At the PBEsol level, V4GaGe [P4/mmm] shows an enthalpy of formation of -0.30 eV atom⁻¹.
According to r2SCAN, Cs2CuAgO2 [Fmmm] has an enthalpy of formation of -0.98 eV atom⁻¹.
At the r²SCAN+SOC level, Y2Zn2Al [P4/mbm] (remark: doubtful: it includes the strain energy of another functional's geometry) shows an enthalpy of formation of -0.45 eV atom⁻¹.
According to AM05, Sr<sub>4</sub>Ga<sub>2</sub>SiGeN<sub>2</sub> [Pm] (remark: doubtful: it includes the strain energy of another functional's geometry) has an enthalpy of formation of -0.78 eV atom⁻¹.
At the PET-MAD-S 1.6 (machine-learned potential) level, Sr<sub>2</sub>In<sub>3</sub>GaS<sub>8</sub> [P222] shows an enthalpy of formation of -1.28 eV atom⁻¹.
At the PBEsol level, RaIrPtO<sub>6</sub> [P312] (remark: doubtful) shows an enthalpy of formation of -1.21 eV atom⁻¹.
At the rev-vdW-DF2 level, an atomically thin sheet of At<sub>2</sub>Br [C2] (number of layers: 1) (remark: doubtful: it includes the strain energy of another functional's geometry) shows an enthalpy of formation of -0.25 eV atom⁻¹.
According to BLYP+D3, CdHg<sub>2</sub>S<sub>3</sub> [Cc] (remark: doubtful: it includes the strain energy of another functional's geometry) has an enthalpy of formation of -0.67 eV atom⁻¹.
At the SOGGA11 level, Mg3Zr3Sc [Cmcm] shows an enthalpy of formation of -0.04 eV atom⁻¹.
According to PBEsol, Sc<sub>2</sub>PtPdGa<sub>4</sub> [Amm2] has an enthalpy of formation of -0.86 eV atom⁻¹.
According to SevenNet-l3i5 (machine-learned potential), Y<sub>2</sub>Rh<sub>2</sub>In [Immm] has an enthalpy of formation of -0.83 eV atom⁻¹.
According to SevenNet-l3i5 (machine-learned potential), LaTiNi<sub>2</sub>Ge<sub>2</sub> [P-3m1] has an enthalpy of formation of -0.79 eV atom⁻¹.
At the OFR2 level, HfMoSb [I4/mmm] (remark: doubtful: it includes the strain energy of another functional's geometry) shows an enthalpy of formation of -0.34 eV atom⁻¹.
At the PBEsol level, RbBeI3 [C2/m] shows an enthalpy of formation of -1.14 eV atom⁻¹.
At the vdW-DF-cx level, benitoite-type BaSi<sub>4</sub>O<sub>9</sub> shows an enthalpy of formation of -2.91 eV atom⁻¹.
At the RPA@r²SCAN level, Ba<sub>2</sub>ZnSeO<sub>6</sub> [Fm-3m] shows an enthalpy of formation of -2.00 eV atom⁻¹.